compound; symmetry; case; functional; remark; nuclear quadrupole coupling constant (NQCC) of gallium-69 [MHz]; atomic spin population (Voronoi partitioning) [electrons]
wurtzite GaN; P63mc; B on Ga's site next to interstitial Be, charge +1, spin 1/2, about Cs symmetry, nucleus: Ga with 4 N at 1.93 to 1.95 Å, 4.81 Å from the atom with the most spin, mean of 2 alike; PBEsol on HSE06 geometries; this charge is never the stable one; 2.49; 0.006